Calculated properties

crystal  symmetry  case  functional  result
Ru3CuAl2  #123  -  MACE-MPA-0 (machine-learned potential)  isotropic shear modulus μ (Hill approximation) 106.7 GPa; E_Hill 273.0 GPa; elastic modulus C11 316.3 GPa; elastic modulus C12 147.7 GPa; elastic modulus C13 156.8 GPa; elastic modulus C33 307.5 GPa
HfS3  #11  +1.8% shear strain between [100] and [010]  rVV10  E_strained − E_unstrained 0.711 meV per atom; shear stress τ 0.603 GPa
Sn3S2Se4  #156  +1% uniaxial strain along [0001]  SevenNet-l3i5+D3(BJ) (machine-learned potential)  frequency of the lowest Γ-point optical mode (negative values denote imaginary frequencies) 18.91 cm⁻¹
ordered Bi2Te2.25S0.75  #6  -  PET-OMAD-S+D3(BJ) (machine-learned potential)  isotropic shear modulus μ (Hill approximation) 12.99 GPa; E_Hill 34.07 GPa; maximum zone-centre phonon frequency ω_max of the modelled cell 231.3 cm⁻¹; E_mix (ref. Bi2S3 and Bi2Te3, both Pnma) 37.65 meV per atom; VRH Poisson's ratio 0.311